First-principles data

crystal & symmetry & case & method & lattice parameter a [angstrom] & lattice parameter c [angstrom] & average of the 6 shortest interatomic distances from the doping site [angstrom] & relative change in volume per atom [%] \\
\hline
Hf1 Se6 Ti1 Zr1 & P3m1, #156 & Lu substituting for Zr (Lu$_{Zr}$), site fraction 1/4 & PBE+D3(BJ) & 3.663 & 17.88 & 2.725 & 0.568 \\